Calculated properties

cubic LiRuGa2 in Fm-3m, cell and coordinates from the r²SCAN meta-GGA; r2SCAN + Boltzmann transport with a constant relaxation time (remark: this method missed its lab check on Hall coefficients for a constant mean free path; the mean Hall coefficient's sign depends on the scattering that is assumed); ordinary low-field Hall coefficient RH at 295 K (negative for electrons): 0.519 ×10⁻¹⁰ m³/C
orthorhombic PdSn4 in Ccce, r2SCAN-optimized geometry with lattice parameters c < a < b; PBEsol + Boltzmann transport with a constant relaxation time (remark: the same calculation in r2SCAN missed its lab check on Hall coefficients for a constant mean free path; the mean Hall coefficient's sign depends on the scattering that is assumed); ordinary Hall effect (OHE) coefficient in a weak a-axis magnetic field at 295 K (negative for electrons): 1.11 ×10⁻¹⁰ m³/C; ordinary RH at 295 K (H ∥ b, low-field limit, negative if electron-like): 0.958 ×10⁻¹⁰ m³/C; RH (ordinary, B → 0, B ∥ c, T = 295 K, negative if electron-like): 1.29 ×10⁻¹⁰ m³/C; ordinary RH at 295 K (low-field limit, directional average, negative if electron-like): 1.12 ×10⁻¹⁰ m³/C
CsCl-type LiAg in Pm-3m, cell and coordinates from the r²SCAN meta-GGA; PBEsol + Boltzmann transport with a constant relaxation time (remark: the same calculation in r2SCAN missed its lab check on Hall coefficients for a constant mean free path); ordinary low-field Hall coefficient RH at 295 K (negative for electrons): -0.666 ×10⁻¹⁰ m³/C
CrB-type NbB, r2SCAN-optimized geometry with lattice parameters c < a < b; LAK + Boltzmann transport with a constant mean free path (remark: the same calculation in r2SCAN missed its lab check); ordinary Hall effect (OHE) coefficient in a weak a-axis magnetic field at 295 K (negative for electrons): -5.40 ×10⁻¹⁰ m³/C; ordinary RH at 295 K (H ∥ b, low-field limit, negative if electron-like): -4.04 ×10⁻¹⁰ m³/C; RH (ordinary, B → 0, B ∥ c, T = 295 K, negative if electron-like): -8.52 ×10⁻¹⁰ m³/C; ordinary RH at 295 K (low-field limit, directional average, negative if electron-like): -5.98 ×10⁻¹⁰ m³/C
tetragonal SrMgIn3 in I-4m2, cell and coordinates from the r²SCAN meta-GGA; r2SCAN + Boltzmann transport with a constant relaxation time (remark: this method missed its lab check on Hall coefficients for a constant mean free path; so anisotropic that a polycrystal's value can lie far from the mean); ordinary Hall effect (OHE) coefficient in a weak a-axis magnetic field at 295 K (negative for electrons): 0.788 ×10⁻¹⁰ m³/C; RH (ordinary, B → 0, B ∥ c, T = 295 K, negative if electron-like): -0.465 ×10⁻¹⁰ m³/C; ordinary RH at 295 K (low-field limit, directional average, negative if electron-like): 0.370 ×10⁻¹⁰ m³/C
skutterudite NiSb3, cell and coordinates from the r²SCAN meta-GGA; PBEsol + Boltzmann transport with a constant relaxation time (remark: the same calculation in r2SCAN missed its lab check on Hall coefficients for a constant mean free path); ordinary low-field Hall coefficient RH at 295 K (negative for electrons): -3.04 ×10⁻¹⁰ m³/C
hexagonal Zr3Al3C5 in P6_3/mmc, cell and coordinates from the r²SCAN meta-GGA; LAK + Boltzmann transport with a constant mean free path (remark: the same calculation in r2SCAN missed its lab check; so anisotropic that a polycrystal's value can lie far from the mean; numerically unsure, as it hardly conducts in one direction); ordinary Hall effect (OHE) coefficient in a weak a-axis magnetic field at 295 K (negative for electrons): -4.87 ×10⁻¹⁰ m³/C; RH (ordinary, B → 0, B ∥ c, T = 295 K, negative if electron-like): -6.40 ×10⁻¹⁰ m³/C; ordinary RH at 295 K (low-field limit, directional average, negative if electron-like): -5.38 ×10⁻¹⁰ m³/C
cubic Lu4PdGa12 in Im-3m, cell and coordinates from the r²SCAN meta-GGA; LAK + Boltzmann transport with a constant relaxation time (remark: the same calculation in r2SCAN missed its lab check on Hall coefficients for a constant mean free path); ordinary low-field Hall coefficient RH at 295 K (negative for electrons): -1.56 ×10⁻¹⁰ m³/C